Calculated properties

With HSE06+BSE, we obtain for Zn2PN3 (Cmc21) (+2% biaxial strain in the (001) plane) a n_BSE(589 nm) of 2.284.
Measurements on unstrained HfO2 (phase not stated) find a refractive index of 2.122 (at 589 nm). With HSE06+BSE, we obtain for t-HfO2 (ε_[110] = +0.8%, uniaxial) a n_BSE(589 nm) of 2.297.
In experiments on BeTe (F-43m), the refractive index is 2.65 (at 589 nm). With HSE06+BSE, we obtain for B3 BeTe a n_BSE(589 nm) of 3.016.
With HSE06+BSE, we obtain for AlGaS2Se (Cmc21) (+1.6% biaxial strain in the (010) plane) a n_BSE(589 nm) of 2.710.
With HSE06+BSE, we obtain for orthorhombic C4H12Sn (Pnma) a n_BSE(589 nm) of 1.720.
With HSE06+BSE, we obtain for monoclinic Cd2Al2SiGeO8F2 (C2) (ε_[010] = -2.4%, uniaxial) a n_BSE(589 nm) of 1.855.
With G0W0+BSE, we obtain for cubic CdSc2O4 (Fd-3m) (external pressure of 4 GPa) a n_BSE(589 nm) of 2.102.
Calculations on trigonal ordered BaI1.5Br0.5 (P-3m1) with HSE06+BSE yield a n_BSE(589 nm) of 2.242.